{"formula": "monoclinic HfO2", "sg": "P21/c", "case": "Mg on Hf's site next to Si on Hf's site, charge -2, C1 symmetry, atom: the defect's Si, with 4 O as neighbours", "xc": "r²SCAN", "largest eigenvalue of the on-site force-constant matrix (all other atoms held fixed) [eV/Å²]": 43.2, "on-site force constant along the intermediate principal axis (all other atoms fixed) [eV/Å²]": 39.5, "smallest eigenvalue of the on-site force-constant matrix with all other atoms held fixed [eV/Å²]": 27.7}
{"formula": "α-Al2O3", "case": "pair made of a H interstitial and a C-for-Al substitution, charge 0, C3 symmetry, atom: the defect's H, with 1 C as neighbours", "xc": "r²SCAN", "largest eigenvalue of the on-site force-constant matrix (all other atoms held fixed) [eV/Å²]": 46.6, "on-site force constant along the intermediate principal axis (all other atoms fixed) [eV/Å²]": 6.92, "smallest eigenvalue of the on-site force-constant matrix with all other atoms held fixed [eV/Å²]": 6.90, "harmonic zero-point energy difference (H minus D) [meV]": 111}
{"formula": "beta-Si3N4", "case": "pair made of a H interstitial and an Al-for-Si substitution, charge 0, C1 symmetry, atom: the defect's H, with 1 N as neighbours", "xc": "r²SCAN", "largest eigenvalue of the on-site force-constant matrix (all other atoms held fixed) [eV/Å²]": 25.3, "on-site force constant along the intermediate principal axis (all other atoms fixed) [eV/Å²]": 6.74, "smallest eigenvalue of the on-site force-constant matrix with all other atoms held fixed [eV/Å²]": 5.36, "harmonic zero-point energy difference (H minus D) [meV]": 92}
{"formula": "diamond cubic Si", "sg": "Fd-3m", "case": "Sn on Si's site next to interstitial C, charge 0, Cs symmetry, atom: the defect's C, with 3 Si as neighbours", "xc": "r²SCAN", "largest eigenvalue of the on-site force-constant matrix (all other atoms held fixed) [eV/Å²]": 40.7, "on-site force constant along the intermediate principal axis (all other atoms fixed) [eV/Å²]": 26.0, "smallest eigenvalue of the on-site force-constant matrix with all other atoms held fixed [eV/Å²]": 1.56}